PBE+U predicts that Cs$_{2}$CuAsF$_{6}$ (P4/mmm) has a V/N of 19 A^3/atom.